At the HSE06@PBE level, bismuth oxyselenide (Bi₂O₂Se) [I4/mmm, no. 139] shows a theoretical energy band gap of 1.2 eV.

According to DFT (PBEsol), Li₄AgF₅ [I4/mmm, no. 139] has a theoretical energy band gap of 0.4 eV.

At the HSE06@PBE level, cristobalite-like boron arsenate shows a theoretical energy band gap of 6.3 eV.

According to DFT (PBEsol), TiSi₂O₆ [C222, no. 21] (same cell size and shape as Si₂GeO₆) has a theoretical energy band gap of 4.5 eV.